{"compound": "AlRu", "space_group": "Pm-3m, #221", "system": "freestanding [110]-oriented nanowire, 1.83 nm in diameter,, 84 atoms per repeat, as Al42Ru42", "method": "r2SCAN", "remark": "magnetic here, unlike the bulk, perhaps spuriously", "mean change in bond length on relaxing from the ideal cut [%]": -0.8, "largest distance between nuclei across the wire [Å]": 17.6}
{"compound": "Al3Ru2", "space_group": "I4/mmm, #139", "system": "freestanding [100]-oriented nanowire, 0.75 nm in diameter,, 10 atoms per repeat, as Al6Ru4", "method": "r2SCAN", "remark": "magnetic here, unlike the bulk, perhaps spuriously", "mean change in bond length on relaxing from the ideal cut [%]": -1.9, "largest distance between nuclei across the wire [Å]": 6.4}
{"compound": "RhSi", "space_group": "Pnma, #62", "system": "freestanding [100]-oriented nanowire, 0.61 nm in diameter,, 12 atoms per repeat, as Rh6Si6", "method": "r2SCAN", "remark": "magnetic here, unlike the bulk, perhaps spuriously", "mean change in bond length on relaxing from the ideal cut [%]": -3.2, "largest distance between nuclei across the wire [Å]": 5.0}
{"compound": "TiSi2", "space_group": "Cmcm", "system": "free-standing 1.23 nm diameter [001] nanowire, 30 atoms per repeat, as Ti10Si20", "method": "r2SCAN", "mean change in bond length on relaxing from the ideal cut [%]": -0.7, "largest distance between nuclei across the wire [Å]": 11.6}
{"compound": "HfSi2", "space_group": "Cmcm, #63", "system": "freestanding [001]-oriented nanowire, 0.82 nm in diameter,, 12 atoms per repeat, as Hf4Si8", "method": "r2SCAN", "remark": "magnetic here, unlike the bulk, perhaps spuriously", "mean change in bond length on relaxing from the ideal cut [%]": -1.4, "largest distance between nuclei across the wire [Å]": 7.3}
{"compound": "AlOs", "space_group": "Pm-3m, #221", "system": "freestanding [100]-oriented nanowire, 0.96 nm in diameter,, 16 atoms per repeat, as Al8Os8", "method": "r2SCAN", "remark": "partly reconstructed from the ideal cut", "mean change in bond length on relaxing from the ideal cut [%]": 1.4, "largest distance between nuclei across the wire [Å]": 8.3}